## substitutional carbon (C_O) with additional hydrogen near the a-SiO2/a-InGaZnO4 heterointerface, 1.7 Å into the a-InGaZnO4 from interface 1
HISS results
remark: one site in one model; shallow levels aren't counted; the passivant doesn't stay bonded at the defect; a nearby site is lower; a lower state of another sort isn't counted; includes a wider rearrangement of the stack; its depth differs with its charge
stable charge with the Fermi level at the VBM of amorphous InGaZnO4: 7 e
stable charge with the Fermi level at the CBM of amorphous InGaZnO4: -1 e